* IrPd2AgO6 [R3]: SevenNet-0 (machine-learned potential) volume 12 Å³ per atom
* ScAlN2 [Pmc2_1], Ge atom occupying an Al lattice site (GeAl), 1/8 substitution: hybrid DFT (HSE06) calculated widest gap near the Fermi level 2.932 eV, calculated gap between filled and empty levels 0.000 eV